Simulation summary

A (100) slab of ZrSi2 [Cmcm] (3.7 Å film) was studied in hybrid DFT (HSE06) (remark: doubtful), where its density of states within about 0.2 eV of the Fermi level equals 0.528 states/eV per atom.
A (100) slab of Sc4SiPS2 [I-4m2] (7.9 Å film) was studied in DFT (PBEsol) (remark: doubtful), where its density of states within about 0.2 eV of the Fermi level equals 0.311 states/eV per atom.
Within v2-sregTM, Zr2PtSi2 [P4/mbm] is found to have a density of states within about 0.2 eV of the Fermi level of 0.468 states/eV per atom.
TiAsS4 [P2/m] was studied in TASK, where its density of states within about 0.2 eV of the Fermi level equals 0.303 states/eV per atom.
A (101) slab of NbRu3Ge2 [P4/mmm] (8.6 Å film) was studied in DFT (r2SCAN), where its density of states within about 0.2 eV of the Fermi level equals 0.572 states/eV per atom.
Within r2SCAN+SOC, a (001) slab of Ti2As [Pnma] (16.3 Å film) is found to have a density of states within about 0.2 eV of the Fermi level of 0.852 states/eV per atom.
Within DFT (PBEsol), a (10-10) slab of IrRhPd [P-3m1] (4.7 Å film) is found to have a density of states within about 0.2 eV of the Fermi level of 1.527 states/eV per atom.
A (001) slab of PtPd3Ag2 [P2_1/m] (8.4 Å film) was studied in DFT (r2SCAN), where its density of states within about 0.2 eV of the Fermi level equals 1.040 states/eV per atom.
A (100) slab of PdAu2Al6 [Immm] (8.5 Å film) was studied in r2SCAN+SOC, where its density of states within about 0.2 eV of the Fermi level equals 0.421 states/eV per atom.
A (110) slab of L10 PtHg (12.6 Å film) was studied in hybrid DFT (HSE06) (remark: doubtful), where its density of states within about 0.2 eV of the Fermi level equals 0.252 states/eV per atom.
Within DFT (r2SCAN), a (001)-oriented film of Ca2PtAs2 (about 10 Å thick (on the ordered crystal's own axes), with P for the outermost As) is found to have a density of states within about 0.2 eV of the Fermi level of 0.572 states/eV per atom.
Within DFT (PBEsol), PdSe [P42/mmc] is found to have a density of states within about 0.2 eV of the Fermi level of 0.353 states/eV per atom and a mean Fermi velocity of 2.448 10⁵ m/s.